Computed values

r2SCAN predicts that rhombohedral LaCo12B6 (R-3m) has an average DOS within approximately ±0.4 eV of the Fermi level of 0.677 states/eV per atom, a spin polarization near the Fermi level of -32.75 % and a largest local spin magnetic moment μ_spin of 1.351 μ_B. Measurements on LaCo12B6 (R-3m) find an ordered moment of 0.84 μB (for Co, 2 K, 18h site, conical structure, neutron diffraction).

PBEsol gives Li6TaBiO8 (Fmm2) (-1% uniaxial strain along [010]) (remark: doubtful) a reciprocal of the direction-averaged inverse hole effective mass of 2.501 m₀.

r2SCAN predicts that trigonal In2TiF6 (P-3m1) has a volume of 16.0 Å3/atom.

PBEsol gives gamma-tellurium dioxide a reciprocal of the direction-averaged inverse hole effective mass of 3.050 m₀.

SevenNet-l3i5 (machine-learned potential) gives monoclinic BaSr3Sc2O6 (C2) (remark: without LO-TO splitting) an ω_max(Γ) of 458 1/cm.

mBEEF predicts that tetragonal PbCdF4 (P4/mmm) (at 20 GPa) has a reciprocal of the direction-averaged inverse hole effective mass of 2.191 m₀.

SevenNet-l3i5 (machine-learned potential) gives cubic YVO3 (Pm-3m) a bulk modulus K of 159 GPa.

PET-MAD-S 1.6 (machine-learned potential) gives tetragonal In3AuSb4 (P4/mmm) a volume of 26.9 Å3/atom.

WC predicts that monoclinic Ni3Pd2CuSn2 (Pm) (remark: doubtful: it includes the strain energy of another functional's geometry) has a formation energy of -0.20 eV atom⁻¹.

PBEsol predicts that hexagonal Lu (lutetium) (P63/mmc) (+1.5% uniaxial strain along [11-20]) (remark: without LO-TO splitting) has an ω_max(Γ) of 128 1/cm.

evGW@r2SCAN predicts that zinc-blende magnesium sulfide has a theoretical minimum vertical band gap of 6.058 eV.

SCAN+rVV10 predicts that cubic LaSn2TaO6 (Fm-3m) has an average electron effective mass of 0.28 m₀.